First-principles data

[r2SCAN] HfZr2PdNi3Sb4 (Pm), +1.6% biaxial strain in the (001) plane, other dimensions held: mean density of states in a window of roughly ±0.4 eV centred on E_F = 0.449 states/eV per atom, strain-induced change in total energy = 6.744 meV/atom, half-trace of the in-plane stress tensor (compression negative) = 3.445 GPa
[SevenNet-0 (machine-learned potential)] cesium hexafluoroosmate(V) (R3̄m): lowest Γ-point phonon frequency excluding acoustic modes (imaginary reported as negative) = -41.85 cm^-1